At the PBEsol level, Sc$_2$Y$_2$Si$_3$(11$\bar{2}$0) surface (P$\bar{6}$m2, hexagonal) (4.7 Å film) shows an EA of 3.4 eV. According to LDA, the (11-20) surface of Ga2AlP3 (P3m1) (5.8 Å film) has an EA of 5.2 eV. According to PBE, the (100) surface of Zn5S2Se2Te (I-4m2) (8.1 Å film) has an EA of 3.8 eV. At the LAK level, BeNaAs(11$\bar{2}$0) surface (P6$_3$/mmc, hexagonal) (5.7 Å film) shows an EA of 3.1 eV. According to PW91, a (0001)-oriented surface of sapphire (Al$_2$O$_3$) (6.6 Å film) has an EA of 2.0 eV. Measurements on Al2O3 (phase not stated) find an electron affinity of 1.35 eV. According to HSE06@PBE, SnMgO$_2$(010) surface (P2$_1$/m, monoclinic) (7.1 Å film) has an EA of 2.6 eV. At the PBEsol level, CuPt-ordered In$_{0.5}$Al$_{0.5}$P(11$\bar{2}$0) surface (8.0 Å film) shows an EA of 4.2 eV. At the PW91 level, GaInAsP(010) surface (Pmc2$_1$, orthorhombic) (21.5 Å film) shows an EA of 4.3 eV.